| crystal | system | theory | remark | C_Q(⁷¹Ga) [MHz] |
|---|---|---|---|---|
| amorphous InGaZnO4 of low density (4.75 g/cm³) | Ga atom (bonded to 4 O; 2.95 Å from the defect) at interstitial H (charge -1; as a hydroxyl; nearest metals Ga at 2.4 Å, Zn at 2.7 Å, In at 2.7 Å, In at 2.9 Å and Ga at 2.9 Å) | LAK on r2SCAN geometries | such values missed their lab check; a learned potential made the glass; it may ionize in a larger cell; metals trap two of the electrons, and in HSE06 such forms are almost never as stable as charge +1 | 20.1 |